DFT (PBEsol) predicts that the (010) facet of orthorhombic HfSr2Te4 [Pbam] (film thickness 19.7 Å) has a surface energy of 0.50 J/m2.
DFT (PBEsol) gives the (10-10) facet of trigonal NiPtCo2Fe2 [P-3m1] (film thickness 14.0 Å) a surface energy of 2.47 J/m2.
r2SCAN+SOC predicts that the (001) facet of orthorhombic Mo2WSi6 [Fmmm] (film thickness 13.6 Å) has a surface energy of 2.29 J/m2.
r2SCAN+SOC predicts that the (11-20) facet of trigonal InB2P2As [P3m1] (film thickness 3.5 Å) (remark: doubtful: it includes the strain energy of another functional's geometry) has a surface energy of 0.37 J/m2.
r2SCAN meta-GGA gives the (311) facet of cubic copper germanide (Cu3Ge) [Pm-3m] (film thickness 4.4 Å) a surface energy of 1.14 J/m2.
AM05 predicts that the (11-20) facet of NiAs-type titanium monosulfide (film thickness 14.4 Å) (remark: doubtful: it includes the strain energy of another functional's geometry) has a surface energy of 1.42 J/m2.
HSE06 hybrid DFT predicts that the (11-20) facet of rhombohedral ordered Cd0.75Hg0.25S0.5Se0.5 [R3m] (film thickness 4.2 Å) has a surface energy of 0.23 J/m2.
vdW-DF2 predicts that the (100) facet of orthorhombic Al5AuPtSr [Imm2] (film thickness 4.1 Å) (remark: doubtful: it includes the strain energy of another functional's geometry) has a surface energy of 0.96 J/m2.
PBEsol+D3(BJ) gives the (110) surface of wurtzite-derived Mg2SbN3 [Cmc21] (10.2 Å film) (remark: doubtful: it includes the strain energy of another functional's geometry) a surface energy of 2.11 J/m2.
PET-OMAD-S+D3(BJ) (machine-learned potential) predicts that the (100) facet of monoclinic Cu2CsCl2I [P21/m] (film thickness 21.2 Å) has a surface energy of 0.30 J/m2.
DFT (PBEsol) gives the (100) facet of tetragonal Ni2Hf2Mg [P4/mbm] (film thickness 10.8 Å) a surface energy of 2.11 J/m2.
r2SCAN meta-GGA predicts that the (010) facet of orthorhombic strontium iodide (SrI2) [Pbca] (film thickness 7.6 Å) has a surface energy of 0.15 J/m2.